First-principles data

SCAN run on tetragonal Ba2SrCaF8 (barium strontium calcium fluoride) (#139) finished: magnetic moment per atom = 0.00 μB per atom
r2SCAN+rVV10 run on tetragonal AgMgPS4 (#82) finished: magnetic moment per atom = 0.00 μB per atom
r2SCAN+rVV10 run on rhombohedral Nb12Sb7Te21 (#160) finished: magnetic moment per atom = 0.00 μB per atom
DFT-r2SCAN run on Ba3Cu2Sc2O5Se2 (I4/mmm) finished: magnetic moment per atom = 0.00 μB per atom
r2SCAN+rVV10 run on Nb5Tl2Te2 (I4/mmm) finished: magnetic moment per atom = 0.00 μB per atom
DFT-r2SCAN run on monoclinic InGaTe3 (indium gallium telluride) (#8) finished: magnetic moment per atom = 0.00 μB per atom
DFT-r2SCAN run on tetragonal PdZnAl4As4 (palladium zinc aluminum arsenide) (#82) finished: magnetic moment per atom = 0.00 μB per atom
DFT-r2SCAN run on orthorhombic Ba2GeS4 (#62) finished: magnetic moment per atom = 0.00 μB per atom
r2SCAN+rVV10 run on monoclinic Sc7In3S12 (scandium indium sulfide) (#15) finished: magnetic moment per atom = 0.00 μB per atom
DFT-HSE06 run on monoclinic ordered In0.25Ga0.75N (#8) finished: magnetic moment per atom = 0.00 μB per atom
DFT-r2SCAN run on orthorhombic Mn2C (manganese carbide) (#60) finished: magnetic moment per atom = 1.78 μB per atom
DFT-r2SCAN run on hexagonal Li8Ti12B32F (#187) finished: magnetic moment per atom = 0.00 μB per atom